First-principles data

We ran HSE06-D3(BJ)//r2SCAN+rVV10 with a CCSD(T) cluster correction on the reaction O-H* + SiHMe3 → O-SiMe3* + H2 (first ligand exchange) on (101) face of α-cristobalite (SiO2) bearing 4.9 single silanols (≡Si–OH) per square nanometre (1.63 nm² cell) (remark: r2SCAN+rVV10 missed its lab check on barriers) and found that its energy barrier relative to the adsorbed reactants is 1.80 eV, its relative energy of the TS (separated reactants = 0) is 1.37 eV, its Ea,rev (from adsorbed products) is 2.89 eV and its effective barrier with desorption included (largest climb from any state to a later one along the reaction path) is 1.80 eV.